* InP (110)/GaSb (110) interface: r2SCAN+rVV10 work of separation 1.52 J/m², shortest distance across 2.37 Å, interface dipole 0.0833 eV
* GaS (0001)/PtS (100) interface: r2SCAN+rVV10 work of separation 0.734 J/m², shortest distance across 2.46 Å, interface dipole -0.709 eV
* TbMg (110)/Lu2Si2O7 (110) interface: r2SCAN+rVV10 (remark: this method failed a lab check: work of separation) work of separation 1.09 J/m²
* ScSe (100)/NiO (100) interface: r2SCAN+rVV10 (remark: this method failed a lab check: work of separation) work of separation 0.604 J/m²